Calculations on monoclinic CdAg2GeTe2S2 (#5) with PBEsol (remark: doubtful: the cell and its end members may not have kept one structure) yield an enthalpy of mixing ΔH_mix from the I-4 end members Ag2CdGeTe4 and Ag2CdGeS4 of 33.35 meV/atom.